First-principles data

[r²SCAN-D4//ωB97X-D3(BJ)] product-side complex on the gas-phase silylation pathway from TaI5 + Si2H6 to Ta(SiH3)I4 + SiH3I, S = 0 (remark: not checked against measurements): enthalpy relative to the separated reactants at 298 K = 24.7 kJ/mol
[ωB97M-V//ωB97X-D3(BJ)] reactant complex of the gas-phase reaction Ru(C2H5)Cp(CO)2 + Si(OH)(CH3)(OSiH3)2 → Ru(OSi(CH3)(OSiH3)2)Cp(CO)2 + C2H6, singlet; second reactant: a molecular model of a silanol beside a methyl; surface modeled: a low-k organosilicate (remark: not checked against measurements): enthalpy relative to the separated reactants at 298 K = -28.7 kJ/mol
[PW6B95-D3(BJ)//ωB97X-D3(BJ)] the product complex of the gas-phase reaction HfCpCl3 + SiH(OSiH3)3 → Hf(Si(OSiH3)3)Cl3 + CpH, singlet; second reactant: a molecular model of a hydride; surface modeled: silica (remark: not checked against measurements): enthalpy relative to the separated reactants at 298 K = 174.5 kJ/mol
[ωB97M-V//ωB97X-D3(BJ)] reactant-complex minimum along the gas-phase reaction coordinate for Mo(CO)5 + C6H5OH → MoH(OC6H5)(CO)5, singlet; second reactant: a molecular model of a phenolic hydroxyl; surface modeled: an oxidised carbon mask, or a resist (remark: not checked against measurements): enthalpy relative to the separated reactants at 298 K = -83.6 kJ/mol
[PBE0-D3(BJ)//ωB97X-D3(BJ)] product complex of the gas-phase reaction MoOCl4 + Si(OCH3)(OSiH3)3 → MoO(OSi(OSiH3)3)Cl3 + CH3Cl, singlet; second reactant: a molecular model of a methoxy group; surface modeled: silica (remark: not checked against measurements): enthalpy relative to the separated reactants at 298 K = -80.7 kJ/mol
[r²SCAN-D4//ωB97X-D3(BJ)] intermediate of the gas-phase ligand exchange Ru(dmpd)2 + AlH3 → RuH(dmpd) + AlH2(dmpd), singlet, with both the old and the new bonds; dmpd: 2,4-dimethylpentadienyl (remark: not checked against measurements): enthalpy relative to the separated reactants at 298 K = -107.7 kJ/mol
[PBE0-D3(BJ)//ωB97X-D3(BJ)] reactant complex of the gas-phase reaction Si(CH3)3(N(CH3)2) + Si(OOH)(OSiH3)3 → Si(CH3)3(OOSi(OSiH3)3) + HN(CH3)2, singlet; second reactant: a molecular model of a hydroperoxide; surface modeled: silica (remark: not checked against measurements): enthalpy relative to the separated reactants at 298 K = -57.4 kJ/mol
[PBE0-D3(BJ)//ωB97X-D3(BJ)] product-side complex on the gas-phase ligand-exchange pathway from TaF5 + SiH2Cl2 to TaClF4 + SiH2ClF, S = 0 (remark: not checked against measurements): enthalpy relative to the separated reactants at 298 K = -39.9 kJ/mol
[PBE0-D3(BJ)//ωB97X-D3(BJ)] the reactant complex of the gas-phase reaction MoO2Br2 + Si(OH)(OSiH3)3 → MoO(OSi(OSiH3)3)(OH)Br2, singlet; second reactant: a molecular model of a lone silanol; surface modeled: silica (remark: not checked against measurements): enthalpy relative to the separated reactants at 298 K = -38.4 kJ/mol
[PBE0-D3(BJ)//ωB97X-D3(BJ)] reactant complex of the gas-phase reaction Al(CH3CH(CH3)O)(CH3)2 + Si(OH)(NH2)3 → Al(CH3CH(CH3)O)(OSi(NH2)3)(CH3) + CH4, singlet; second reactant: a molecular model of a silanol on nitride; surface modeled: silicon nitride (remark: not checked against measurements): enthalpy relative to the separated reactants at 298 K = -134.8 kJ/mol
[PW6B95-D3(BJ)//ωB97X-D3(BJ)] product-side complex on the gas-phase ligand-exchange pathway from IrCl3 + BH3 to IrHCl2 + BH2Cl, S = 1 (remark: not checked against measurements; a run didn't converge; strong spin-orbit coupling is left out): enthalpy relative to the separated reactants at 298 K = -181.3 kJ/mol
[r²SCAN-D4//ωB97X-D3(BJ)] the reactant complex of the gas-phase oxidative addition Rh(acac)(CO) + NH3 → RhH(acac)(NH2)(CO), singlet; acac: acetylacetonate (remark: not checked against measurements): enthalpy relative to the separated reactants at 298 K = -165.9 kJ/mol
[ωB97M-V//ωB97X-D3(BJ)] reactant complex of the gas-phase reaction SiCl(CH3)3 + Si(O)(OSiH3)2 → Si(CH3)3(OSiCl(OSiH3)2), singlet; second reactant: a molecular model of a silanone, which is an Si=O; surface modeled: silica (remark: not checked against measurements): enthalpy relative to the separated reactants at 298 K = -63.2 kJ/mol
[ωB97M-V//ωB97X-D3(BJ)] the reactant complex of the gas-phase oxidative addition RhCl(PF3) + N2H4 → Rh(NH2)2Cl(PF3), triplet (remark: not checked against measurements): enthalpy relative to the separated reactants at 298 K = -103.0 kJ/mol
[ωB97M-V//ωB97X-D3(BJ)] reactant complex of the gas-phase abstraction Ta((CH3)3CN)(N(CH3)2)3 + H → Ta((CH3)3CN)(CH3NCH2)(N(CH3)2)2 + H2, doublet state (remark: not checked against measurements): enthalpy relative to the separated reactants at 298 K = -36.1 kJ/mol
[PBE0-D3(BJ)//ωB97X-D3(BJ) (ωB97X-V for some structures)] reactant complex of the gas-phase oxidative addition Ru(PhEt) + NH3 → RuH(PhEt)(NH2), triplet; PhEt: ethylbenzene (remark: not checked against measurements): enthalpy relative to the separated reactants at 298 K = -94.0 kJ/mol
[PW6B95-D3(BJ)//ωB97X-D3(BJ)] product complex of the gas-phase ligand exchange ScCp3 + AlH3 → ScHCp2 + AlH2Cp, S = 0 (remark: not checked against measurements): enthalpy relative to the separated reactants at 298 K = -142.6 kJ/mol
[PBE0-D3(BJ)//ωB97X-D3(BJ)] prereaction complex for HfI4(g) + SiH(NH2)3(g) → HfHI3(g) + SiI(NH2)3(g), singlet; second reactant: a molecular model of a hydride on nitride; surface modeled: silicon nitride (remark: not checked against measurements): enthalpy relative to the separated reactants at 298 K = -94.5 kJ/mol
[PBE0-D3(BJ)//ωB97X-D3(BJ)] product complex of the gas-phase oxygen transfer MoO2Br2 + CO → MoOBr2 + CO2, S = 0 (remark: not checked against measurements; spin-contaminated): enthalpy relative to the separated reactants at 298 K = 28.3 kJ/mol
[PBE0-D3(BJ)//ωB97X-D3(BJ)] product complex for WF6 + Si(NH2)3 → WF5 + SiF(NH2)3 in the gas phase, doublet; second reactant: a molecular model of a K centre, which is a threefold Si with an unpaired electron; surface modeled: silicon nitride (remark: not checked against measurements; strong spin-orbit coupling is left out): enthalpy relative to the separated reactants at 298 K = -318.3 kJ/mol
[PBE0-D3(BJ)//ωB97X-D3(BJ)] pre-reaction complex for the gas-phase abstraction reaction NbF5 + SiH3 → NbF4 + SiH3F, doublet state (remark: not checked against measurements): enthalpy relative to the separated reactants at 298 K = -19.8 kJ/mol
[PBE0-D3(BJ)//ωB97X-D3(BJ)] the reactant complex of the gas-phase oxidative addition Ru(CO)3 + CH3CH2I → Ru(C2H5)I(CO)3, singlet (remark: not checked against measurements): enthalpy relative to the separated reactants at 298 K = -121.1 kJ/mol
[ωB97M-V//ωB97X-D3(BJ)] intermediate of the gas-phase ligand exchange Ir(EtCp)(chd) + AlH3 → IrH(chd) + AlH2(EtCp), singlet, with both the old and the new bonds; chd: 1,3-cyclohexadiene (remark: not checked against measurements): enthalpy relative to the separated reactants at 298 K = -87.8 kJ/mol
[PW6B95-D3(BJ)//ωB97X-D3(BJ)] reactant complex of the gas-phase abstraction Ru(PhEt)(chd) + H → Ru(cyclo[C(CH2CH2)CHCHCHCHCH])(chd) + H2, doublet; PhEt: ethylbenzene, chd: 1,3-cyclohexadiene (remark: not checked against measurements): enthalpy relative to the separated reactants at 298 K = -1.8 kJ/mol